First-principles data

hybrid DFT (HSE06) gives monoclinic CaHfSiO5 in C2/c (remark: doubtful) a directional harmonic mean hole mass ⟨1/m_h*⟩⁻¹ of 1.343 m_0.
r²SCAN+D3(BJ) predicts that C7H5Br2NO2 in P-1 (-3% uniaxial strain along [001], other dimensions held) has a directional harmonic mean hole mass ⟨1/m_h*⟩⁻¹ of 2.593 m_0.
SCAN+rVV10 predicts that trigonal Mg2Al2Se5 in P-3m1 (at 2 GPa) has a directional harmonic mean hole mass ⟨1/m_h*⟩⁻¹ of 0.670 m_0.
LDA+U+SOC predicts that GdMgAsO in P4/nmm has a directional harmonic mean hole mass ⟨1/m_h*⟩⁻¹ of 0.368 m_0, a maximum site-projected spin moment of 6.818 Bohr magnetons and a highest atom-resolved orbital moment m_L in absolute value of 0.015 Bohr magnetons.
DFT (r2SCAN) gives BaSrScSbO6 in R3 (on the lattice of BaSrScBiO6) (remark: doubtful) a directional harmonic mean hole mass ⟨1/m_h*⟩⁻¹ of 1.402 m_0.
r²SCAN+D3(BJ) gives rhombohedral In2S2Se in R-3m a directional harmonic mean hole mass ⟨1/m_h*⟩⁻¹ of 0.723 m_0, a VRH shear modulus G of 23.38 GPa, an E_VRH of 58.75 GPa, an elastic constant C11 of 120.5 GPa and an elastic constant C12 of 43.05 GPa.
DFT (r2SCAN) predicts that tetragonal SrCuSeF in P4/nmm (under biaxial strain of +0.75% in the (001) plane) (remark: doubtful) has a directional harmonic mean hole mass ⟨1/m_h*⟩⁻¹ of 0.783 m_0.
DFT (PBEsol) gives monoclinic HfZrMo4O16 in C2 (at 10 GPa) a directional harmonic mean hole mass ⟨1/m_h*⟩⁻¹ of 1.769 m_0.
DFT-LDA predicts that RbLiH2Br2Cl2 in C2 has a directional harmonic mean hole mass ⟨1/m_h*⟩⁻¹ of 1.592 m_0.
AM05 gives trigonal LiAlW2O8 in P-3m1 (remark: doubtful) a directional harmonic mean hole mass ⟨1/m_h*⟩⁻¹ of 2.165 m_0.
vdW-DF3-opt1 predicts that tetragonal Al4GaP5 in I-4 has a directional harmonic mean hole mass ⟨1/m_h*⟩⁻¹ of 0.316 m_0.
revTPSS gives trigonal HgZn5S5Se in P3m1 a directional harmonic mean hole mass ⟨1/m_h*⟩⁻¹ of 0.493 m_0 and a median energy of optical excitations of 5.890 eV.
DFT (PBEsol) gives monoclinic Al2B4As3PSb2 in Cm (uniaxially strained by +3% along [010]) (remark: doubtful: the gap is so narrow that the bands may be inverted) a directional harmonic mean hole mass ⟨1/m_h*⟩⁻¹ of 0.262 m_0.
HSE06+D3 gives triclinic C28H12F4N4O2S2 in P-1 (at 1 GPa) (remark: doubtful) a directional harmonic mean hole mass ⟨1/m_h*⟩⁻¹ of 1.637 m_0.
DFT-LDA predicts that monoclinic PbN3Br in P21/m has a directional harmonic mean hole mass ⟨1/m_h*⟩⁻¹ of 1.418 m_0.
TM predicts that trigonal Sr3Ga3Ge2TaO14 in P321 (under biaxial strain of +2% in the (0001) plane) (remark: doubtful) has a directional harmonic mean hole mass ⟨1/m_h*⟩⁻¹ of 3.099 m_0.